monoclinic O4STa2 (space group C2/m) by DFT-PBEsol => lowest zone-centre optic mode frequency (negative when imaginary) -316.4 cm⁻¹
cubic caesium lead bromide by DFT-PBE => calculated band gap 1.73 eV